DFT results

Compound	Symmetry	Theory	Wavelength (dip in reflectance) [nm]	Reflectance (dip in reflectance) [%]
Ir2Si3	P63/mmc	r²SCAN	580	42
NbTe2	R3m	r2SCAN+rVV10	450	36
As3 Pd4 Sr2 Zn1	P-4m2	r²SCAN	410	28
BaAu2SnSb	I-4m2	r2SCAN+rVV10	440	41
TiNiSi-type LaPdSn	-	r²SCAN	650	43
Ba1 In4 Sn3	P4/mmm	r²SCAN	630	61
Pt4 Sb4 Sr3	Immm	r2SCAN+rVV10	420	33
Cu1 S2 Zn1	P-4m2	r²SCAN	470	5
Ga2 Nb1	I41/amd	r²SCAN	450	41
V4WRu3	Pmmm	r²SCAN	550	61
Co3 La2 Sn1	R-3m	r²SCAN	670	50
Sc2 Zn1 Zr2	I4/mmm	r²SCAN	520	44
Cu1 Hf1 Mg1 Pd1	F-43m	r²SCAN	560	35
Ag3 Au5	Cmmm	r²SCAN	460	37
Al1 Ga1 La2 Pd4	P-3m1	r²SCAN	480	35
YSc2Ru	Immm	r²SCAN	600	45
Al2 La4 Mg1	R-3m	r²SCAN	630	54
O1 Pt1	P42/mmc	r²SCAN	660	28
Ga2 Pt1 Sc2	P4/mbm	r²SCAN	600	44
Cr1 Fe1 Ge1 Mn1	F-43m	r²SCAN	460	49
Er2Al	Pnma	r²SCAN	430	47
In1 Se6 Ti3	P-3m1	r2SCAN+rVV10	500	29
ordered Ta0.1Nb0.9	P4/mmm	r²SCAN	590	52
Ge2 La1 Pd1 Sr1	C2/m	r²SCAN	400	36
Ba3Ga5	P63/mmc	r²SCAN	740	48
Ba1 Pd3 Sn2	P6mm	r²SCAN	720	45
O8 S2 Sb1	P-3m1	r2SCAN+rVV10	470	3
SrRh2Zn2	I4/mmm	r²SCAN	470	45
Au1 Bi4 Rh3 Sr2	P-4m2	r2SCAN+rVV10	440	30
LaNbRu	P4/nmm	r²SCAN	440	52
Al1 Ni1 Ru1 Y2	Imm2	r²SCAN	630	51
Sr2InBiAs	P21/m	r2SCAN+rVV10	460	35